First-principles data

MoF6 adsorbed on NH2/NH3-terminated GaN(0001), 3 NH2 and 1 NH3 per 4 top Ga atoms (coverage 0.95 per nm², intact) was studied in rev-vdW-DF2//r2SCAN+rVV10 (remark: not checked against measurements; the gap nearly closes, so it's sensitive to the cell and method; the slab has an unscreened polarization field), where its energy of adsorption, negative when adsorption is favorable equals -0.42 eV.
cluster of 5 Mn atoms on Rh(111) (lowest form found, unreacted with the surface) was studied in r2SCAN+rVV10 (remark: this method missed its lab check; the slab's magnetism may be an artefact), where its per-atom dissociation energy of the supported cluster into isolated adatoms equals 0.14 eV, its single-atom removal energy, referenced to an isolated adatom on the surface equals 0.30 eV, its binding energy per atom relative to free atoms (positive = bound) equals 3.86 eV and its reaction energy for dissociation into adsorbed fragments of 3 and 2 atoms equals 0.39 eV.
Within PBE0-D3(BJ)//ωB97X-D3(BJ), the reaction Ru(C2H5)(C5H5)(CO)2 + GeH4 → RuH(C5H5)(CO)2 + GeH3CH2CH3 in the gas phase (remark: not checked against measurements) is found to have an enthalpy change from reactants to products at 298 K of -51.7 kJ/mol.
Substitutional fluorine on the oxygen site adjacent to a hydrogen interstitial (F_{O}–H_{i}) in zircon (ZrSiO4) (charge 0) was studied in r2SCAN meta-GGA (remark: such values missed their lab check), where its initial-state O 1s core-level binding energy shift relative to the pristine crystal for an atom 3.4 Å from the defect center equals -0.04 eV, its initial-state O 1s core-level binding energy shift relative to the pristine crystal for an atom 3.5 Å from the defect center equals -0.02 eV, its initial-state O 1s core-level binding energy shift relative to the pristine crystal for an atom 4.2 Å from the defect center equals 0.16 eV and its initial-state O 1s core-level binding energy shift relative to the pristine crystal for an atom 4.9 Å from the defect center equals -0.16 eV.
TiB2 (P6/mmm, hexagonal) (AlB2-type structure, in tension along [0001], other stresses relaxed) was studied in r2SCAN meta-GGA, where its Ti-B bond length (most elongated bond of this type) under a tensile strain of 0% equals 2.376 Å, its Ti-B bond length (most elongated bond of this type) under a tensile strain of 1% equals 2.385 Å, its Ti-B bond length (most elongated bond of this type) under a tensile strain of 2.5% equals 2.400 Å, its Ti-B bond length (most elongated bond of this type) under a tensile strain of 5% equals 2.424 Å, its Ti-B bond length (most elongated bond of this type) under a tensile strain of 7.5% equals 2.450 Å and its Ti-B bond length (most elongated bond of this type) under a tensile strain of 10% equals 2.476 Å.
AlH(CH3)2* → AlH(CH3)* + CH3* on the (111) face of Al3Sc, Al/Sc-terminated, with 8.6 Cl nm⁻² preadsorbed (1.16 nm² cell) was studied in RPBE//rev-vdW-DF2 (remark: an adsorbed state may be short-lived), where its reverse Ea relative to isolated adsorbed products equals 1.44 eV.
Ni(tmeda)Cl2* + AlH3* → Ni(tmeda)Cl* + AlH3Cl* on Al-terminated Ni2Al3(10-11) (tmeda: tetramethylethylenediamine) was studied in rev-vdW-DF2 (remark: this method puts whole depositions too far uphill), where its ΔE_rxn (species adsorbed separately) equals -0.40 eV.
Within rev-vdW-DF2, the band of the umbrella of CH3 bonded to N (mixed with the antisymmetric deformation of CH3 bonded to N; 2 modes per cell) at the reacting site after the step SiMe3(NMe2) → SiMe3* + NMe2* on W(110)-(2×1)-O with O in threefold hollows at half-monolayer coverage (1.1 nm² cell) (remark: such values missed their lab check in r2SCAN+rVV10; the product may have lower forms) is found to have an intensity-weighted mean harmonic frequency of 1358 1/cm.